Simulation summary

[r2SCAN meta-GGA] BeMoTe in Cmcm: net moment = 0.00 μB/atom
[r2SCAN meta-GGA] InS in R-3m: net moment = 0.00 μB/atom
[r2SCAN+rVV10] HfBi6Te2 in P-3m1: net moment = 0.00 μB/atom
[HSE06 hybrid DFT] Si2OBr6 in Pa-3: net moment = 0.00 μB/atom